Calculated properties

## W4S4TeSe3 (Cm)
rev-vdW-DF2 results
enthalpy of mixing ΔH_mix from the P-6m2 end members WSSe and WSTe: 1.016 meV atom⁻¹